Calculated properties

Within transition-state theory on rev-vdW-DF2//r²SCAN+rVV10, the reaction [C5H7O2]* + Ru(PhEt)(Et-chd) → [C5H7O2]Ru(PhEt)* + Et-chd (Ru(PhEt)(Et-chd) = (1-ethyl-1,4-cyclohexadiene)(ethylbenzene)ruthenium) at a full inhibitor layer of acetylacetone (enol) (bound by Hacac → C5H7O2* + ½ H2; 3.4 per nm²), less one molecule per cell, on pristine (100) surface of TiN (in-plane cell area 1.78 nm², pressure of the gas 10 Pa) (remark: not checked against measurements; a higher saddle may lie on the way; from a constrained structure, not a true saddle; with estimated vibrations) is found to have a log10 of the reaction probability per surface collision at 250 °C of -23.8.
The reaction Mo(PhEt)2 → C16H19Mo* + H* (by C-H scission; Mo(PhEt)2 = bis(ethylbenzene)molybdenum) at a full inhibitor layer of butanethiol (bound by BuSH → C4H9S* + ½ H2; 5.9 per nm²) on bare Mo(110) (1.54 nm² cell, gas at 10 Pa) was studied in transition-state theory on rev-vdW-DF2//r²SCAN+rVV10 (remark: not checked against measurements; a structure isn't fully relaxed; from a constrained structure, not a true saddle; the inhibitors move aside, over an unknown barrier; with estimated vibrations), where its log10 of the reaction probability per surface collision at 250 °C equals -46.2.
The reaction O-H* + MoOCl4 → O-MoOCl3* + HCl at a full inhibitor layer of acetylacetone (enol) (bound by Hacac + OH* → C5H7O2* + H2O; 3.6 per nm²) on amorphous Al2O3 with 7.2 OH per nm² (1.11 nm² cell, gas at 10 Pa) was studied in transition-state theory on r²SCAN+rVV10 (remark: not checked against measurements; from a constrained structure, not a true saddle; one patch of a glass that a learned potential made; the slab has a lower form; with estimated vibrations), where its log10 of the reaction probability per surface collision at 400 °C equals -13.6.